Computed values

compound & system & method & remark & shortest bond length between an O atom of the adsorbate and an Mg atom of the surface [Å] & largest change in C-O bond length on adsorption [Å] \\
\hline
acetylacetone (enol) adsorbed on bare MgO(100) & coverage 0.71 per nm², intact & r²SCAN+rVV10 & at best metastable, as a reacted form is lower in r2SCAN+rVV10 & 2.24 & 0.010 \\